the TS of the ligand exchange WOF4(g) + SiCl4(g) → WOClF3(g) + SiCl3F(g) (singlet path) was studied in ωB97X-D3(BJ), where its bond-breaking W···F distance equals 2.02 Å, its MBO of the breaking W–F bond equals 0.54, its bond-breaking Si···Cl distance equals 2.15 Å, its MBO of the breaking Si–Cl bond equals 0.88, its forming W–Cl bond length equals 2.56 Å and its Mayer bond index for the forming W-Cl bond equals 0.46.

the reactant adduct in the vapor-phase ligand-exchange step WOF4 + SiH(CH3)3 → WH(O)F3 + SiF(CH3)3 (singlet) was studied in ωB97X-D3(BJ), where its W–F separation for the bond that undergoes scission in the reaction equals 1.87 Å, its Mayer bond order of the W–F bond broken in the reaction equals 0.96, its Si–H separation for the bond that undergoes scission in the reaction equals 1.51 Å, its Mayer bond order of the Si–H bond broken in the reaction equals 0.72, its W–H distance (bond formed in the reaction) equals 2.17 Å and its W-H Mayer bond order (bond formed by the reaction) equals 0.19.